Computed values

| Formula | System | Functional | Remark | Thermochemical threshold at 0 K [eV] |
|---|---|---|---|---|
| the gas-phase ion-pair formation e⁻ + GeHEt2 → GeHEt⁻ + C2H5⁺ + e⁻ | - | CCSD(T)//ωB97X-D3(BJ) | not checked against measurements | 9.25 |
| the gas-phase ion-pair formation e⁻ + InH3(C2H4) → InH2(C2H4)⁺ + H⁻ + e⁻ | - | r2SCAN-D4//ωB97X-D3(BJ) | not checked against measurements | 8.42 |
| the gas-phase dissociative electron attachment e⁻ + Co(CO)2(NO)(PH3) → Co(CO)2(PH3) + NO⁻ | - | PBE0-D3(BJ)//ωB97X-D3(BJ) | not checked against measurements | 1.76 |
| the gas-phase dissociative ionization e⁻ + SiH(NHtBu)2 → SiH(NHtBu)⁺ + NHtBu + 2 e⁻ | - | PBE0-D3(BJ)//ωB97X-D3(BJ) | not checked against measurements | 10.30 |
| gas-phase dissociative ionization e⁻ + CoCl2(SMe2) → CoCl(SMe2) + Cl⁺ + 2 e⁻ | - | B2GP-PLYP-D3(BJ)//ωB97X-D3(BJ) | not checked against measurements | 16.16 |
| the gas-phase dissociative ionization e⁻ + ZrMe4 → ZrMe3⁺ + CH3 + 2 e⁻ | - | PBE0-D3(BJ)//ωB97X-D3(BJ) | not checked against measurements | 9.39 |
| gas-phase dissociative ionization e⁻ + SbH2(OMe) → SbH2⁺ + OCH3 + 2 e⁻ | - | ωB97M-V//ωB97X-D3(BJ) | not checked against measurements | 11.29 |
| gas-phase dissociative electron attachment e⁻ + HfCl(OEt) → HfCl⁻ + OEt | - | B2GP-PLYP-D3(BJ)//ωB97X-D3(BJ) | not checked against measurements; the spin-orbit correction may lower a closed shell slightly too much; a structure keeps a stray imaginary mode | 5.16 |
| gas-phase ion-pair formation e⁻ + GeHMe2Cl → GeMe2Cl⁺ + H⁻ + e⁻ | - | CCSD(T)//ωB97X-D3(BJ) | not checked against measurements | 9.80 |
| gas-phase ion-pair formation e⁻ + SiH3CH2SiH2Me → SiH3CHSiH2CH3⁺ (rearranged) + H⁻ + e⁻ | parent molecule: 1,3-disilabutane | CCSD(T)//ωB97X-D3(BJ) | not checked against measurements | 9.50 |
| the gas-phase ion-pair formation e⁻ + AsH(tBu) → AsH⁻ + tBu⁺ + e⁻ | - | CCSD(T)//ωB97X-D3(BJ) | not checked against measurements | 8.00 |
| gas-phase dissociative ionization e⁻ + 1-C4H8 → allyl + CH3⁺ + 2 e⁻ | parent molecule: 1-butene, allyl: allyl radical | CCSD(T)//ωB97X-D3(BJ) | - | 12.97 |
| gas-phase dissociative ionization e⁻ + SiH(NMe2) → Si(NMe2) + H⁺ + 2 e⁻ | - | CCSD(T)//ωB97X-D3(BJ) | not checked against measurements | 16.82 |
| gas-phase electron-impact dissociative ionization IF<sub>5</sub> + e⁻ → F⁺ + IF<sub>4</sub> + 2e⁻ | - | PBE0-D3(BJ)//ωB97X-D3(BJ) | not checked against measurements | 21.03 |
| the gas-phase dissociative ionization e⁻ + SiCl2I2 → SiClI2⁺ + Cl + 2 e⁻ | - | B2GP-PLYP-D3(BJ)//ωB97X-D3(BJ) | not checked against measurements | 11.68 |
| gas-phase dissociative ionization e⁻ + ZrF4(SMe2) → ZrF3(SMe2) + F⁺ + 2 e⁻ | - | PBE0-D3(BJ)//ωB97X-D3(BJ) | not checked against measurements | 23.99 |